Cleavage through a sheet of Al on Si sites in the (111) plane of Si (space group Fd-3m) (1.95 Al per nm² or 1 per 4 primitive cells of the plane, neutral cell, cut between atomic planes 2.36 Å apart) was studied in r2SCAN meta-GGA, where its maximum atomic moment m_max at a rigid cleavage opening of 2.2 Å equals 0.24 Bohr magnetons and its largest site magnetic moment with the two halves moved rigidly far apart equals 0.26 Bohr magnetons.
Within transition-state theory on r2SCAN+rVV10, MoO2Cl2 adsorbed on a full inhibitor layer of methanesulfonic acid (bound by MeSO3H + OH* → CH3SO3* + H2O; 3.6 per nm²), less one molecule per cell, on amorphous Al2O3 with 7.2 OH per nm² (1.11 nm² cell, gas at 10 Pa) (remark: not checked against measurements; one patch of a glass that a learned potential made; the slab has a lower form; with estimated vibrations) is found to have a log₁₀ of the equilibrium fractional surface coverage of the undissociated molecule at 400 °C, reactions excluded of -3.9.
solid Ni(C4H7N2O2)2 (C4H7N2O2 has SMILES CC(=N[O-])C(C)=NO) (molecular crystal, space group C2/c) was studied in rev-vdW-DF2 (remark: the crystal has an imaginary mode), where its density ρ equals 1.800 g cm⁻³ and its unique-axis lattice constant equals 16.478 angstrom.
Within DD-PBE0 on HSE06 geometries, a Ta_i center in β-silicon nitride (charge 0, spin 1/2, about S6 symmetry, nucleus: Si with 4 N at 1.72 to 1.74 Å, 4.55 Å from the atom with the most spin, mean of 6 alike) (remark: the isotropic part lacks core polarization) is found to have a ²⁹Si Fermi contact term of 0.69 MHz and a b(²⁹Si) (A∥ = a + 2b) of -0.18 MHz.
A Si atom (in ClHSi; bonded to H and Cl, and to Co and Si of the surface) of reacted SiH2Cl2 (split into ClH2Si (on Co and Si) and Cl (on Co and Si)) on clean Si-Co-Si trilayer-terminated CoSi2(111) (at a coverage of 0.91/nm²) was studied in r2SCAN ΔSCF on r2SCAN+rVV10 geometries (remark: its lab check passed, but had no case like this; other products may be lower), where its binding energy of the Si 2p3/2 photoemission line (zero at the Fermi level, calibrated using one measured line) equals 100.60 eV, its ΔBE(Si 2p3/2) vs. the substrate peak equals 1.21 eV, its Si 2p3/2 CLS in the initial-state approximation, relative to the substrate peak equals 0.79 eV and its ΔBE_final(Si 2p3/2) vs. substrate peak equals 0.42 eV.
Within scalar-relativistic r2SCAN, a two-atom system of uncharged S and Ag in free space (lowest electronic state located, positive if the negative end points away from Ag) is found to have a μ(R = 0.25 Å) of -0.97 D, a μ(R = 0.3 Å) of 0.10 D, a μ(R = 0.35 Å) of -1.52 D, a μ(R = 0.4 Å) of -2.10 D, a μ(R = 0.45 Å) of -1.77 D and a μ(R = 0.5 Å) of -1.10 D.
a free-standing (011) slab of polar orthorhombic (Pca21) HfO2 with 8 cation layers (c-axis polarization, per 37 Å² cell: 1 extra Cl⁻ on the positive side, 1 extra H⁺ on the negative side) was studied in r2SCAN+rVV10 (remark: not checked against measurements), where its mean cation–O bond length for 2-coordinate O on the negatively polarized surface equals 2.05 angstrom, its mean Bader charge qB of oxygen with 2 cation neighbours at the negatively polarised face equals -1.31 e, its mean cation–O bond length for 3-coordinate O on the negatively polarized surface equals 2.11 angstrom, its mean Bader charge qB of oxygen with 3 cation neighbours at the negatively polarised face equals -1.31 e, its ⟨d(M–OH)⟩ for μ_2-OH on the P− face equals 2.19 angstrom and its mean q_Bader of OH bound to 2 cations (P− surface) equals -0.71 e.
the fragmentation of gaseous NI3⁺ to NI2⁺ and a neutral I atom was studied in ωB97M-V//ωB97X-D3(BJ) (remark: not checked against measurements; a ground state's spin is unsure), where its dissociation energy at 0 K equals 1.64 eV.